Computed values

optB88-vdW//rev-vdW-DF2 predicts that SiH3 on (CH3)3CN-precovered (2.4 nm⁻²) Si-terminated tetragonal MoSi2(112) (slab cell with a surface area of 1.65 nm²) (remark: the same calculation in rev-vdW-DF2 missed its lab check on clean surfaces; the clean surface's cell may differ in width) has a change in adsorption energy relative to the clean surface (positive = weaker binding) of 0.31 eV. DD-PBE0 on HSE06 geometries gives a Hf–Hf defect pair (HfSi–HfSi) in beta-Si3N4 [P63/m, hexagonal] (charge -1, spin 1/2, about C1 symmetry, nucleus: Hf with 5 N at 1.98 to 2.79 Å, part of the defect and with the most spin, mean of 2 alike) (remark: hardly checked against measurements for such a metal; the orbital term is left out, and may be large; the isotropic part lacks core polarization) an isotropic hyperfine coupling constant of ¹⁷⁷Hf of 37.4 MHz and a ¹⁷⁷Hf dipolar HFC A_dip (A∥ = A_iso + 2A_dip) of 16.5 MHz. r2SCAN+rVV10 gives CH4 on bare Si(111)-(2×2) featuring adatoms and rest atoms (undissociated, 0.65 molecules/nm²) an energy cost of deforming the surface to its adsorbed geometry of 0.00 eV, an adsorbate deformation energy of 0.00 eV, an interaction energy between the deformed adsorbate and the deformed surface of -0.19 eV, an adsorption energy contribution from nonlocal vdW correlation of -0.11 eV, a ΔE_ZPE on adsorption of 0.02 eV and a largest harmonic wavenumber of the adsorbed species of 3139 cm⁻¹. CCSD(T)//ωB97X-D3(BJ) predicts that the gas-phase EI fragmentation pathway Mn(OH)(CO)3 + e⁻ → [Mn(OH)(CO)2]⁺ + CO + 2e⁻ (remark: not checked against measurements; a large triples correction) has a thermochemical threshold at 0 K of 8.04 eV.